First-principles data

AlTaO4 [P-4m2] by GGA-PBE -> unit-cell parameter a 3.413 Å, c lattice constant 5.201 Å, density 7.452 g/cm^3, average nearest-neighbour interatomic distance 1.919 Å, shortest interatomic distance involving Al 1.920 Å; vs experiment: AlTaO4 (alumotantite, Pbcn): density = 7.47 g/cm³
Pb2CGe [P6_3mc, No. 186], +3.6% uniaxial strain along [1-100] by GGA-PBE -> unit-cell parameter a 4.206 Å, c lattice constant 14.08 Å, density 7.889 g/cm^3, average nearest-neighbour interatomic distance 2.462 Å, smallest first-neighbour distance of carbon 2.342 Å, maximum distance from C to its first-shell neighbors 2.516 Å